First-principles data

tetragonal ScHfCN in P4/nmm, tetragonal, (110) facet, slab: large by RPBE -> adsorption energy of H by RPBE -0.52 eV
tetragonal Ta₃Ni₁₁Te₂ in I4/mmm, tetragonal, (001) facet by RPBE -> adsorption energy of H by RPBE 0.41 eV, adsorption energy of S by RPBE 1.37 eV, adsorption energy of H less that of S by RPBE -0.96 eV
monoclinic Ca₂TaN₃ in C2/c, monoclinic, (010) facet by RPBE -> adsorption energy of H by RPBE 0.00 eV
cubic Ti₄ON₃ in Pm3̄m, cubic, (100) facet, slab: large by RPBE -> adsorption energy of H by RPBE 0.08 eV
wurtzite indium monoantimonide in P6₃mc, hexagonal by RPBE (remark: relaxed again to a volume 9% larger than its try's) -> adsorption energy of H by RPBE 0.88 eV
orthorhombic Y₄SiTe₃ in Cmmm, orthorhombic, (201) facet by RPBE -> adsorption energy of H by RPBE 0.14 eV, adsorption energy of N by RPBE -0.78 eV, adsorption energy of H less that of N by RPBE 0.92 eV
tetragonal V₄Ni₁₂Cu₃Zn in P4mm, tetragonal, (001) facet by RPBE -> adsorption energy of H by RPBE -0.16 eV, adsorption energy of S by RPBE -1.45 eV, adsorption energy of H less that of S by RPBE 1.29 eV
tetragonal HfPd₂Zn₂ in I4/mmm, tetragonal, (001) facet by RPBE -> adsorption energy of H by RPBE 0.14 eV, adsorption energy of CO by RPBE -0.37 eV, adsorption energy of H less that of CO by RPBE 0.51 eV
cubic NiPt₇ in Fm3̄m, cubic, (111) facet by RPBE -> adsorption energy of H by RPBE -0.39 eV, adsorption energy of OH by RPBE 0.72 eV, adsorption energy of H less that of OH by RPBE -1.11 eV
hexagonal niobium disilicide, slab: large by RPBE -> adsorption energy of H by RPBE -0.20 eV
orthorhombic Ta₇WSi₁₆ in F222, orthorhombic, (001) facet by RPBE -> adsorption energy of H by RPBE -0.24 eV, adsorption energy of N by RPBE -1.24 eV, adsorption energy of H less that of N by RPBE 1.00 eV
kagome iron monostannide, (0001) facet by RPBE -> adsorption energy of H by RPBE -0.66 eV, adsorption energy of Cl by RPBE -1.17 eV, adsorption energy of H less that of Cl by RPBE 0.50 eV
hexagonal ZrIr₃B₄ in P6₃/m, hexagonal, (202̄1) facet, slab: large by RPBE -> adsorption energy of H by RPBE -0.36 eV, adsorption energy of S by RPBE -1.72 eV, adsorption energy of H less that of S by RPBE 1.36 eV
orthorhombic Ti₂GeSe in Pmma, orthorhombic, (001) facet by RPBE -> adsorption energy of H by RPBE -0.41 eV
Ag3CrF6 in R-3c, (01-12) surface by RPBE (remark: relaxed again to a c axis 13% longer than its try's) -> adsorption energy of H by RPBE 0.37 eV
hexagonal Ni₂BiSb in P6̄m2, hexagonal, slab: large by RPBE -> adsorption energy of H by RPBE -0.24 eV, adsorption energy of S by RPBE -0.63 eV, adsorption energy of H less that of S by RPBE 0.39 eV